[r2SCAN+rVV10] TaW3Se8 (P-6m2), -0.8% (0001) biaxial strain: average volume per atom = 20.9 Å^3/atom
[TPSS] RaN2 (C2/c), (010) in-plane biaxial strain of +1.5%, no out-of-plane cell relaxation: N(E) within ~0.2 eV of E_F = 0.591 states/eV per atom
[DFT (r2SCAN)] TaRu8 (I4/mmm), +1% uniaxial strain along [001]: N(E) within ~0.2 eV of E_F = 1.089 states/eV per atom, E_strain = 1.289 meV per atom, stress along the uniaxial loading direction (positive for tension) = 3.019 GPa
[HSE06+D3(BJ)] C8H6O4 (P-1), at 2 GPa: calculated E_gap = 3.57 eV